We ran PBEsol on tungsten triselenide (WSe<sub>3</sub>) (space group P4/mbm, tetragonal) and found that its energy of formation is 0.1 eV per atom.

When SnGeSi (space group Cm, monoclinic) is calculated with PET-OMat-S (machine-learned potential), the energy of formation is 0.1 eV per atom.

When SnGe<sub>3</sub>Si<sub>8</sub> (space group P3m1, trigonal) is calculated with PBEsol, the energy of formation is 0.1 eV per atom.

We ran PBEsol on CdPbSe2 (space group P-4m2) and found that its energy of formation is -0.4 eV per atom.

We ran PBEsol on SnGeO<sub>4</sub> (space group Pnc2, orthorhombic) and found that its energy of formation is -1.7 eV per atom.

When Li2InFeSe4 (space group F222) is calculated with PBE, the energy of formation is -0.6 eV per atom.

We ran r2SCAN on In4Ga2P3As3 (space group Cm) and found that its energy of formation is -0.4 eV per atom.

We ran PBE on Sr<sub>2</sub>TiTaSe<sub>6</sub> (space group P4/mmm, tetragonal) and found that its energy of formation is -1.2 eV per atom.